According to r2SCAN+rVV10, SbAs₃Se₆ (Pmc2₁, orthorhombic) (remark: doubtful: it includes the strain energy of another functional's geometry) has a ΔE_mix vs. Pnma Sb₂Se₃ and Pnma As₂Se₃ of 9.521 meV/atom.